{"formula": "cubic KBaSb", "sg": "#216", "xc": "DFT (r2SCAN)", "calculated density [g/cm³]": 3.53, "cohesive energy E_c [eV/atom]": 2.79}
{"formula": "orthorhombic NaLaAs2", "sg": "#63", "xc": "DFT (PBE)", "calculated density [g/cm³]": 4.91, "energy relative to competing phases [meV/atom]": 187, "cohesive energy E_c [eV/atom]": 3.61, "DOS at E_F [per eV per atom]": 0.42}